Computed values

Crystal  Method  Remark  Result
orthorhombic calcium scandate (001) on tetragonal InGaSb$_2$(112) [zincblende (110)]  r2SCAN+rVV10  -  work of separation W$_{sep}$ 0.64 J m-2; minimum interfacial distance 2.21 Å; interface dipole Δ -0.72 eV
monoclinic AlGa$_3$N$_4$(010) [wurtzite (11-20)] on cubic iron disulfide (100)  r2SCAN+rVV10  -  work of separation W$_{sep}$ 2.34 J m-2; minimum interfacial distance 2.18 Å; interface dipole Δ 0.03 eV
cubic indium phosphide (110) on high-temperature barium metasilicate (001)  r2SCAN+rVV10  -  work of separation W$_{sep}$ 0.47 J m-2; minimum interfacial distance 2.19 Å; interface dipole Δ 1.51 eV
yttrium(0001)/tantalum pentoxide (111) (B-type pentoxide type)  r2SCAN+rVV10  this method failed its lab check  work of separation W$_{sep}$ 2.77 J m-2; interfacial work of adhesion (bounded above by 2γ of the metal) 2.42 J m-2; Young–Dupré contact angle 0 deg